{"formula": "amorphous TiO₂ surface with an OH density of 4.1 nm⁻²", "case": "reaction O-H* + MoO2Cl2 → O-MoO2Cl* + HCl at a full inhibitor layer of trimethoxy(propyl)silane (bound by Si(nPr)(OMe)3 + H* → SiC5H13O2* + CH4O; 2.0 per nm²), 1.46 nm² of surface per supercell", "xc": "r²SCAN+rVV10", "remark": "not checked against measurements; one patch of a glass that a learned potential made", "E(separated products) − E(separated reactants) [eV]": -0.27}
{"formula": "bare Mo(110)", "case": "reaction [C4H9S]* + MoOF4 → F* + [C4H9S]MoOF3* at a full inhibitor layer of butanethiol (bound by BuSH → C4H9S* + ½ H2; 5.9 per nm²), 1.54 nm² cell", "xc": "rev-vdW-DF2//r²SCAN+rVV10", "remark": "not checked against measurements", "reaction energy from the separated reactants to the adsorbed products [eV]": -0.29, "E(separated products) − E(separated reactants) [eV]": 1.85}
{"formula": "the reaction CH2C(CH)CH2O* → CH2C(C)CH2O* + H* on Ru(10-15)", "xc": "r²SCAN+rVV10//rev-vdW-DF2", "remark": "not checked against measurements", "reaction energy with each species adsorbed separately [eV]": -0.75}
{"formula": "amorphous SiO₂ surface with an OH density of 4.1 nm⁻²", "case": "reaction O-H* + MoF6 → O-MoF5* + HF at a full inhibitor layer of butylphosphonic acid (bound by BuPO3H2 + OH* → PC4H10O3* + H2O; 3.4 per nm²), less one molecule per cell,, 1.45 nm² of surface per supercell", "xc": "HSE06-D3(BJ)//r²SCAN+rVV10", "remark": "not checked against measurements; one patch of a glass that a learned potential made; the separated products may be too high; the slab has a lower form", "E(separated products) − E(separated reactants) [eV]": -0.05}
{"formula": "Ir(PF₃)* → Ir* + PF₃* on the Al/Ir-terminated (110) surface of IrAl", "xc": "r²SCAN+rVV10//rev-vdW-DF2", "remark": "this method puts whole depositions too far uphill", "reaction energy with each species adsorbed separately [eV]": -0.02}
{"formula": "SiHCH₃(ads) → SiCH₃(ads) + H(ads) on the W(110) surface", "xc": "RPBE//rev-vdW-DF2", "remark": "not checked against measurements", "reaction energy with each species adsorbed separately [eV]": -0.43}
{"formula": "Si(100)-(2×1) surface with every surface dimer terminated by one H per atom", "case": "etch step (*Si)2(*SiH)CH + H2O2(g) → (*Si)2CH(OH) + *SiH(OH) (H2O2 breaking the C-Si dimer bond; C in place of the reacting Si atom), periodic surface cell, 1.18 nm² in area", "xc": "ωB97M-V//r²SCAN+rVV10", "remark": "not checked against measurements", "E(product) − E(separated reactants) [eV]": -4.01}
{"formula": "reaction SiH2Cl2* → SiH2Cl* + Cl* on Ni/Si-terminated NiSi(111) precovered with 1.9 acac per nm²", "case": "1.54 nm² cell, acac: acetylacetonate", "xc": "r²SCAN+rVV10//rev-vdW-DF2", "remark": "not checked against measurements", "reaction energy with each species adsorbed separately [eV]": -1.15}